Simulation summary

* amorphous In-Ga-O with In:Ga = 2:1, In atom (bonded to 5 O at 2.09 to 2.52 Å), defect-free, melt-quenched sample 2: r²SCAN (remark: such values missed their lab check, which had only other elements; a learned potential made the glass) ¹¹⁵In quadrupolar coupling constant C_Q -218 MHz, quadrupolar asymmetry parameter ηQ 0.80
* amorphous oxide with a metal composition of In:Ga:Zn = 1:2:1, In atom (bonded to 5 O and 1 H; to 5 O without the defect; 1.97 Å from the defect) at an O vacancy holding one H (charge -1; as H on metal; the missing O was bonded to 1 In, 2 Ga and 1 Zn; nearest metals Zn at 1.8 Å, In at 2.2 Å, Ga at 2.4 Å, Ga at 3.1 Å and Zn at 3.4 Å): LAK on r²SCAN geometries (remark: such values missed their lab check, which had only other elements; a learned potential made the glass; it may ionize in a larger cell; metals trap two of the electrons, and in HSE06 such forms are almost never as stable as charge +1) ¹¹⁵In quadrupolar coupling constant C_Q 204 MHz
* amorphous In-Ga-O with In:Ga = 1:1, In atom (bonded to 7 O; 3.31 Å from the defect) at an O vacancy (charge +2; the missing O was bonded to 3 In; nearest metals In at 1.9 Å, In at 2.3 Å, In at 2.4 Å, In at 3.1 Å and Ga at 3.2 Å): HSE06 on r²SCAN geometries (remark: such values missed their lab check, which had only other elements; a learned potential made the glass) ¹¹⁵In quadrupolar coupling constant C_Q -124 MHz
* low-density a-InGaZnO4 model with ρ = 5.24 g·cm⁻³, In atom (bonded to 5 O at 2.00 to 2.33 Å), defect-free, melt-quenched sample 1: r²SCAN with semicore states (remark: such values missed their lab check, which had only other elements; a learned potential made the glass) ¹¹⁵In quadrupolar coupling constant C_Q 376 MHz
* amorphous oxide with a metal composition of In:Ga:Zn = 2:2:1, In atom (bonded to 6 O at 2.12 to 2.34 Å) (the higher in coupling of 2 such), defect-free, melt-quenched sample 7: r²SCAN with semicore states (remark: such values missed their lab check, which had only other elements; a learned potential made the glass) ¹¹⁵In quadrupolar coupling constant C_Q 167 MHz
* amorphous oxide with a metal composition of In:Ga:Zn = 3:2:1, In atom (with a share of the trapped electrons; neighbours O at 2.03, 2.22, 2.24 and 2.27 Å; nearest metal Ga at 2.69 Å; 1.77 Å from the defect) at an O vacancy (charge 0; the missing O was bonded to 3 In and 1 Ga; nearest metals Ga at 1.4 Å, In at 1.8 Å, In at 2.3 Å, In at 2.9 Å and Ga at 3.7 Å): r²SCAN (remark: such values missed their lab check, which had only other elements; a learned potential made the glass; the structure isn't a minimum in HSE06; the sign means little, as η is near 1) ¹¹⁵In quadrupolar coupling constant C_Q 166 MHz, quadrupolar asymmetry parameter ηQ 0.91
* amorphous In-Zn oxide (In:Zn = 2:1), In atom (bonded to 4 O; to 5 O without the defect; 2.64 Å from the defect) at an O vacancy holding one H (charge +1; as H on metal; the missing O was bonded to 3 In and 1 Zn; nearest metals Zn at 1.8 Å, In at 2.1 Å, In at 2.3 Å, In at 2.6 Å and In at 3.4 Å): HSE06 on r²SCAN geometries (remark: such values missed their lab check, which had only other elements; a learned potential made the glass) ¹¹⁵In quadrupolar coupling constant C_Q 382 MHz
* amorphous In-Ga-Zn oxide (In:Ga:Zn = 10:1:1), In atom (bonded to 6 O at 2.15 to 2.22 Å), defect-free, quenched sample 1: r²SCAN (remark: such values missed their lab check, which had only other elements; a learned potential made the glass) ¹¹⁵In quadrupolar coupling constant C_Q -34 MHz, quadrupolar asymmetry parameter ηQ 0.88
* amorphous In-Ga-O with In:Ga = 3:1, In atom (bonded to 6 O; 3.50 Å from the defect) (the lower in coupling of 2 such) at an O vacancy holding two H (charge +2; as one H on metal and a hydroxyl; the missing O was bonded to 1 In and 2 Ga; nearest metals Ga at 1.7 Å, Ga at 2.2 Å, In at 2.4 Å, In at 3.2 Å and Ga at 3.4 Å): HSE06 on r²SCAN geometries (remark: such values missed their lab check, which had only other elements; a learned potential made the glass; includes a lasting rearrangement of the glass) ¹¹⁵In quadrupolar coupling constant C_Q 253 MHz
* amorphous In-Zn-O with In:Zn = 5:1, In atom (bonded to 6 O; to 5 O without the defect; 3.98 Å from the defect) at interstitial H (charge +1; as a hydroxyl; nearest metals In at 2.4 Å, In at 2.5 Å, In at 2.6 Å, In at 2.8 Å and In at 3.3 Å): LAK on r²SCAN geometries (remark: such values missed their lab check, which had only other elements; a learned potential made the glass) ¹¹⁵In quadrupolar coupling constant C_Q 254 MHz
* am-In2O3, In atom (bonded to 6 O at 2.10 to 2.35 Å), defect-free, melt-quenched sample 2: r²SCAN with semicore states (remark: such values missed their lab check, which had only other elements; a learned potential made the glass) ¹¹⁵In quadrupolar coupling constant C_Q -259 MHz
* amorphous oxide with a metal composition of In:Ga:Zn = 1:1:2, In atom (bonded to 6 O at 2.07 to 2.33 Å), defect-free, melt-quenched sample 1: HSE06 on r²SCAN geometries (remark: such values missed their lab check, which had only other elements; a learned potential made the glass) ¹¹⁵In quadrupolar coupling constant C_Q 204 MHz
* amorphous In-Zn-O with In:Zn = 1:5, In atom (bonded to 4 O; to 6 O without the defect; 2.59 Å from the defect) at an O vacancy (charge 0; the missing O was bonded to 3 In and 2 Zn; nearest metals In at 1.5 Å, Zn at 2.2 Å, Zn at 2.3 Å, In at 2.6 Å and In at 2.6 Å): r²SCAN (remark: such values missed their lab check, which had only other elements; a learned potential made the glass) ¹¹⁵In quadrupolar coupling constant C_Q 104 MHz, quadrupolar asymmetry parameter ηQ 0.62
* amorphous In-Zn-O with In:Zn = 1:1, In atom (bonded to 5 O; to 4 O without the defect; 3.97 Å from the defect) at an O vacancy holding one H (charge +1; as H on metal; the missing O was bonded to 2 In and 1 Zn; nearest metals In at 2.0 Å, Zn at 2.1 Å, In at 2.2 Å, In at 3.1 Å and Zn at 3.7 Å): HSE06 on r²SCAN geometries (remark: such values missed their lab check, which had only other elements; a learned potential made the glass) ¹¹⁵In quadrupolar coupling constant C_Q -313 MHz
* amorphous oxide with a metal composition of In:Ga:Zn = 4:2:3, In atom (bonded to 6 O at 2.14 to 2.45 Å), defect-free, melt-quenched sample 4: r²SCAN (remark: such values missed their lab check, which had only other elements; a learned potential made the glass; the sign means little, as η is near 1) ¹¹⁵In quadrupolar coupling constant C_Q 229 MHz, quadrupolar asymmetry parameter ηQ 0.91
* amorphous oxide with a metal composition of In:Ga:Zn = 3:1:2, In atom (bonded to 5 O; 3.99 Å from the defect) at an O vacancy holding one H (charge +1; as H on metal; the missing O was bonded to 1 In, 1 Ga and 2 Zn; nearest metals Zn at 2.0 Å, Zn at 2.0 Å, In at 2.5 Å, Ga at 2.9 Å and Ga at 3.2 Å): HSE06 on r²SCAN geometries (remark: such values missed their lab check, which had only other elements; a learned potential made the glass) ¹¹⁵In quadrupolar coupling constant C_Q 191 MHz